r2SCAN+rVV10 run on In4SbS8 [Cm] finished: average QTAIM charge of In = 1.39 e, average QTAIM charge of Sb = 1.38 e, average QTAIM charge of S = -0.87 e
r2SCAN run on Y2RuPd [P4/mmm] finished: average QTAIM charge of Y = 1.57 e, average QTAIM charge of Ru = -1.71 e, average QTAIM charge of Pd = -1.43 e
r2SCAN run on Ni8Si [I4/mmm] finished: average QTAIM charge of Ni = -0.06 e, average QTAIM charge of Si = 0.47 e
r2SCAN run on CoCrTe6 [R-3] finished: average QTAIM charge of Co = 0.13 e, average QTAIM charge of Cr = 0.92 e, average QTAIM charge of Te = -0.18 e